Computed values

RPA@r2SCAN predicts that Cu4Al2InGaO8 [C2/m] has an alloy formation enthalpy from the P2/m parent compounds Cu2AlGaO4 and Cu2AlInO4 of 12.34 meV atom⁻¹.